Simulation summary

| Crystal | Case | Functional | Adsorption energy for molecular (undissociated) adsorption, negative if favourable [eV] |
|---|---|---|---|
| clean (110) surface of tungsten | (3-aminopropyl)triethoxysilane adsorbed, 1.13 nm² supercell | r2SCAN+rVV10 | -2.89 |